Computed values

Calculations on CaCu$_2$Se$_2$ (P$\bar{3}$m1) with DFT-LDA yield a min. optical phonon freq. at Γ (imag. as negative) of 51.31 1/cm.

Calculations on AuIrO$_2$ (P6$_3$/mmc) with LDA+U yield a min. optical phonon freq. at Γ (imag. as negative) of 33.61 1/cm.

Calculations on Zn$_6$S$_5$Te (Cm) with PET-OMat-S (machine-learned potential) yield a min. optical phonon freq. at Γ (imag. as negative) of 43.92 1/cm.

Calculations on TaB (Cmcm) with MACE-MPA-0 (machine-learned potential) yield a min. optical phonon freq. at Γ (imag. as negative) of 162.0 1/cm.